Computed values

CsCr2OsO6 in P6322; PBEsol; magnetisation μ0M in PBEsol 0.00 T